When Sm3CuSiS7 in P63 is calculated with r²SCAN, the ε_∞ is 6.85, the ε_0 − ε_∞ is 7.85, the RI is 2.62, the double refraction is 0.069, the sub-bandgap reflectance is 0.200 and the electronic polarizability α_e is 39.7 Å³ per formula unit.
When K₂LaCl₅ in Pnma, #62 is calculated with r²SCAN+rVV10, the F_vib(50 K) is 24 meV per atom, the F_vib(100 K) is 19 meV per atom, the F_vib(200 K) is -4 meV per atom, the F_vib(298 K) is -39 meV per atom, the F_vib(600 K) is -190 meV per atom and the F_vib(1000 K) is -449 meV per atom.